1T-ZrTe2 [P-3m1], V substituting for Zr, 1 in 9 by PET-OMat-S (machine-learned potential) (remark: doubtful: it includes the strain energy of another functional's geometry) → ΔE_sub 2.05 eV
ScSb3S6 [P21/m], P-on-S substitution (site 4 of 6), 1/24 substitution by MACE-MPA-0+D3(BJ) (machine-learned potential) → ΔE_sub 1.58 eV